DFT results

formula & symmetry & case & theory & result \\
\hline
MgCd3O4 & Pm-3m & - & PET-MAD-S 1.6 (machine-learned potential) & bulk elastic modulus 148 GPa \\
CoNiSi4 & Pmmn & (100) surface, 3.8 Å film & DFT-PBEsol & electron work function 4.71 eV \\